Computed values

At the HSE06 on r2SCAN geometries level, an O atom (bonded to 2 In and 1 Zn at 1.86 to 2.10 Å) in amorphous phase of InGaZnO$_{4}$ (270 K/ps quench) (no defects, quench #8) (remark: such values missed their lab check; a learned potential made the glass) shows an electric quadrupole coupling constant C_Q of the O-17 nucleus of 4.07 MHz.